Simulation summary

| Formula | Case | Method | Remark | Result |
|---|---|---|---|---|
| isolated Ni⁰–Zn⁰ atom pair | lowest electronic state found, relative to the separated-atom limit | scalar-relativistic MP2 | not checked against measurements | interaction energy (1.3 Å apart) 19.70 eV; interaction energy (2.2 Å apart) -1.430 eV |
| isolated Sb⁰–Au⁰ atom pair | lowest electronic state found, relative to the separated-atom limit | scalar-relativistic ωB97M-V | not checked against measurements | interaction energy (1.5 Å apart) 36.03 eV; interaction energy (1.6 Å apart) 22.29 eV; interaction energy (1.8 Å apart) 7.459 eV; interaction energy (2 Å apart) 1.213 eV; interaction energy (2.2 Å apart) -1.254 eV; interaction energy (2.4 Å apart) -2.040 eV |
| isolated Si⁰–Ca⁰ atom pair | lowest electronic state found, relative to the separated-atom limit | scalar-relativistic CCSD(T) | not checked against measurements | interaction energy (0.45 Å apart) 897.6 eV; interaction energy (0.5 Å apart) 667.9 eV; interaction energy (0.6 Å apart) 399.8 eV; interaction energy (0.7 Å apart) 261.1 eV; interaction energy (0.8 Å apart) 180.9 eV; interaction energy (0.9 Å apart) 123.6 eV |
| an isolated pair of neutral Sc and La atoms | lowest electronic state found, relative to the separate atoms | scalar-relativistic CCSD(T) | not checked against measurements | interaction energy (0.9 Å apart) 263.1 eV; interaction energy (1 Å apart) 175.0 eV; interaction energy (1.1 Å apart) 115.0 eV; interaction energy (1.2 Å apart) 77.58 eV; interaction energy (1.6 Å apart) 16.18 eV; interaction energy (1.8 Å apart) 6.404 eV |
| isolated Na⁰–Ta⁰ atom pair | lowest electronic state found, relative to the separated-atom limit | scalar-relativistic CCSD(T) | not checked against measurements; lacks spin-orbit coupling, which matters here | interaction energy (0.9 Å apart) 139.7 eV; interaction energy (1 Å apart) 92.24 eV; interaction energy (1.1 Å apart) 61.97 eV; interaction energy (1.2 Å apart) 41.59 eV; interaction energy (1.3 Å apart) 27.48 eV; interaction energy (1.4 Å apart) 18.33 eV |
| isolated Pt⁰–Bi⁰ atom pair | lowest electronic state found, relative to the separated-atom limit | scalar-relativistic MP2 | not checked against measurements; lacks spin-orbit coupling, which matters here | interaction energy (2 Å apart) -0.282 eV; interaction energy (2.2 Å apart) -2.776 eV; interaction energy (2.4 Å apart) -3.206 eV |
| an isolated pair of neutral K and I atoms | lowest electronic state found, relative to the separate atoms | scalar-relativistic Hartree-Fock | not checked against measurements | interaction energy (0.6 Å apart) 1036.4 eV; interaction energy (0.7 Å apart) 626.1 eV; interaction energy (0.8 Å apart) 404.1 eV; interaction energy (0.9 Å apart) 273.3 eV; interaction energy (1 Å apart) 190.6 eV; interaction energy (1.1 Å apart) 134.5 eV |
| isolated Cu⁰–Lu⁰ atom pair | lowest electronic state found, relative to the separated-atom limit | scalar-relativistic PBE0 | not checked against measurements | interaction energy (1.4 Å apart) 20.21 eV; interaction energy (1.5 Å apart) 12.58 eV; interaction energy (1.6 Å apart) 7.696 eV; interaction energy (1.8 Å apart) 2.506 eV; interaction energy (2 Å apart) -0.112 eV; interaction energy (2.2 Å apart) -1.373 eV |
| isolated Zn⁰–Nb⁰ atom pair | lowest electronic state found, relative to the separated-atom limit | scalar-relativistic Hartree-Fock | not checked against measurements | interaction energy (0.3 Å apart) 7899.7 eV; interaction energy (0.35 Å apart) 5319.9 eV; interaction energy (0.4 Å apart) 3693.8 eV; interaction energy (0.45 Å apart) 2631.1 eV; interaction energy (0.5 Å apart) 1934.8 eV; interaction energy (0.6 Å apart) 1053.8 eV |
| isolated Ni⁰–Kr⁰ atom pair | lowest electronic state found, relative to the separated-atom limit | scalar-relativistic PBE0 | not checked against measurements | interaction energy (0.25 Å apart) 10276.3 eV; interaction energy (0.3 Å apart) 6790.6 eV; interaction energy (0.35 Å apart) 4484.2 eV; interaction energy (0.4 Å apart) 3085.4 eV; interaction energy (0.45 Å apart) 2212.4 eV; interaction energy (0.5 Å apart) 1619.0 eV |
| isolated Li⁰–Sb⁰ atom pair | lowest electronic state found, relative to the separated-atom limit | scalar-relativistic LDA | not checked against measurements | interaction energy (0.1 Å apart) 10191.2 eV; interaction energy (0.125 Å apart) 7032.5 eV; interaction energy (0.15 Å apart) 5129.5 eV; interaction energy (0.2 Å apart) 3053.7 eV; interaction energy (0.25 Å apart) 1954.8 eV; interaction energy (0.3 Å apart) 1296.6 eV |
| isolated Nb⁰–Mo⁰ atom pair | lowest electronic state found, relative to the separated-atom limit | scalar-relativistic LDA | not checked against measurements | interaction energy (1.3 Å apart) 30.94 eV; interaction energy (1.4 Å apart) 14.37 eV; interaction energy (1.5 Å apart) 4.389 eV; interaction energy (1.6 Å apart) -1.360 eV; interaction energy (1.8 Å apart) -5.736 eV; interaction energy (2 Å apart) -6.168 eV |
| isolated F⁰–Sc⁰ atom pair | lowest electronic state found, relative to the separated-atom limit | scalar-relativistic ωB97M-V | not checked against measurements | interaction energy (0.9 Å apart) 47.96 eV; interaction energy (1 Å apart) 28.35 eV; interaction energy (1.1 Å apart) 15.75 eV; interaction energy (1.2 Å apart) 7.246 eV; interaction energy (1.3 Å apart) 1.560 eV; interaction energy (1.4 Å apart) -2.075 eV |
| isolated Fe⁰–Cu⁰ atom pair | lowest electronic state found, relative to the separated-atom limit | scalar-relativistic CCSD(T) | not checked against measurements; less sure, as one determinant describes the pair poorly | interaction energy (1 Å apart) 77.90 eV |
| isolated Mn⁰–Cu⁰ atom pair | lowest electronic state found, relative to the separated-atom limit | scalar-relativistic MP2 | not checked against measurements; less sure, as one determinant describes the pair poorly | interaction energy (0.3 Å apart) 5046.8 eV; interaction energy (0.5 Å apart) 1171.2 eV; interaction energy (1 Å apart) 75.94 eV; interaction energy (1.1 Å apart) 46.69 eV |
| isolated Ne⁰–Pt⁰ atom pair | lowest electronic state found, relative to the separated-atom limit | scalar-relativistic LDA | not checked against measurements | interaction energy (0.6 Å apart) 632.1 eV; interaction energy (0.7 Å apart) 364.4 eV; interaction energy (0.8 Å apart) 219.5 eV |